| Compound | Space group | Theory | Remark | Formation energy per atom [eV atom⁻¹] |
|---|---|---|---|---|
| orthorhombic Hf2CSi | No. 59 | PBE | - | -0.7 |
| LiAuCo2O4 | C2/m | r2SCAN | doubtful: it includes the strain energy of another functional's geometry | -1.3 |
| monoclinic CrMoB8 | No. 12 | LDA | doubtful: it includes the strain energy of another functional's geometry | -0.3 |
| tetragonal Zr2Nb3C2N3 | No. 107 | PBE | - | -1.1 |
| tetragonal HfGeN2 | No. 123 | PBE | - | -0.5 |
| tetragonal Pb2TiCrO6 | No. 123 | PBE+rVV10L | doubtful: it includes the strain energy of another functional's geometry | -2.0 |
| monoclinic Cu2Tl2SSe3 | No. 5 | PBE+D3(BJ) | doubtful: it includes the strain energy of another functional's geometry | -0.2 |
| cubic Ca3PH3 | No. 221 | PBEsol | - | -0.6 |